Formula & Symmetry & Method & Remark & Result \\
\hline
tetragonal RhNiCu & P4mm & BEEF-vdW & - & formation energy 0.08 eV per atom \\
monoclinic La2LuScO6 & P21/c & LDA & doubtful: it includes the strain energy of another functional's geometry & ΔE_mix vs. Pnma LaLuO3 and Pnma LaScO3 6.133 meV atom⁻¹ \\
tetragonal Rb2MoOBr5 & I4mm & LDA & - & largest atomic spin magnetic moment 0.762 Bohr magnetons \\
orthorhombic WMoRhAg & Pmmm & HSE06 & - & density of states N(E) averaged over approximately E_F ± 0.2 eV 0.710 states/eV per atom; mean magnitude of the group velocity on the Fermi surface 4.193 10⁵ m/s; Voigt–Reuss–Hill shear modulus 89.73 GPa; polycrystalline Young's modulus (Hill) 241.2 GPa; ν_H 0.344; longitudinal sound speed in the polycrystalline material 5.285 km/s \\